ordered PbSi₀.₅Ge₁.₅ in No. 8
functional: revPBE
remark: doubtful: it includes the strain energy of another functional's geometry
formation energy: 0.2 eV per atom

LaLuAl2O6 in I-42m
functional: PW91
computed band gap: 4.0 eV

Li2 O3 Te1 in No. 9, (100) biaxial strain, ε∥ = +1%, ε⊥ = 0
functional: PBE0@PBE
computed band gap: 4.6 eV

brookite TiO2 in Pbca
functional: HSEsol
computed band gap: 3.8 eV
expt.: band gap = 3.2 eV (brookite)

Ga1 S1, nanosheet, -0.8% uniaxial strain along the shortest lattice vector
functional: HSE06@PBE
computed smallest direct gap: 3.766 eV

Co1 Cu2 Ti1 in No. 99, biaxially strained by +1% in the (001) plane
functional: r2SCAN
remark: doubtful: it includes the strain energy of another functional's geometry
energy relative to the unstrained cell: -0.302 meV/atom

Mg1 S1 Se1 Zn1 in No. 156
functional: PBE
mean electron effective mass: 0.18 electron masses

In2AlAsSb2 in P3m1, +1.6% biaxial strain in the (0001) plane, other dimensions held
functional: PBE
remark: doubtful
density of states within about 0.2 eV of the Fermi level: 0.054 states/eV per atom

TiVO4 in I-4m2, -2% biaxial strain in the (110) plane
functional: SevenNet-l3i5 (machine-learned potential)
energy relative to the unstrained cell: 4.759 meV/atom
mean in-plane stress, positive in tension: -3.354 GPa

As1 Sc1 Ta1 Zn1 in No. 59
functional: PBEsol
density of states within about 0.2 eV of the Fermi level: 0.440 states/eV per atom

LiInO2 in R-3m
functional: GW (G0W0@PBE)
computed smallest direct gap: 4.060 eV

Mg2 O3 Zn1 in No. 156, ordered P3m1 structure with 33% unlike-atom pairs
functional: rigid-ion Morse (force field)
volume: 12 Å³ per atom

SnSiO4 in Cmmm, on the lattice of GeSiO4
functional: PW91+U
computed band gap: 3.6 eV

Se4 Sn1 Ti1 in No. 156
functional: r2SCAN
remark: doubtful: the gap is so narrow that the bands may be crossed or inverted
computed smallest direct gap: 0.404 eV

D022 TiAl₃ in No. 139
functional: r2SCAN
volume: 16 Å³ per atom

Ba2 O6 Sn1 Ti1 in No. 123, (001) biaxial strain, ε∥ = +1%, ε⊥ = 0
functional: HSE06
computed smallest direct gap: 3.381 eV

O9 Ru1 Sr3 Ti1 Zr1 in No. 156, -2.4% axial strain in the [0001] direction
functional: PBEsol
lattice constant a: 5.652 Å
lattice constant c: 6.725 Å
density: 5.776 g/cm³
mean distance to the nearest neighbour: 2.110 Å
shortest distance from Ru to its first shell of neighbours: 1.942 Å
longest distance from Ru to its first shell of neighbours: 1.964 Å

Fe1 Mn6 Ni7 in No. 123
functional: SevenNet-0 (machine-learned potential)
remark: doubtful: it relaxed to a cell whose proportions differ from the given one's by over 8%
elastic constant C44: 65.04 GPa
Poisson's ratio (Hill average): 0.396
longitudinal speed of sound in a polycrystal: 4.802 km/s
transverse speed of sound in a polycrystal: 1.991 km/s
elastic Debye temperature: 291.1 K

Bi6 Cd8 Cs1 Na1 in No. 47
functional: MACE-MPA-0 (machine-learned potential)
volume: 33 Å³ per atom

Ge1 Si5 in No. 156, biaxially strained by +2.25% in the (0001) plane
functional: optB88-vdW
computed smallest direct gap: 0.973 eV

Ge1 Mg4 O12 Si2 Sn1 in No. 1, (100) biaxial strain, ε∥ = +2%, ε⊥ = 0
functional: PBEsol
remark: doubtful
hole mass (harmonic mean over directions): 4.410 m_e

beta-LiGaO₂
functional: LDA
remark: doubtful: it includes the strain energy of another functional's geometry
formation energy: -2.2 eV per atom

ordered Zr₀.₂₅Ti₀.₇₅O₂ in No. 115
functional: GW (G0W0@PBE)
computed band gap: 3.7 eV

SnBi2Te4 in I-4m2, -0.5% uniaxial strain along [001]
functional: HSEsol
computed band gap: 0.0 eV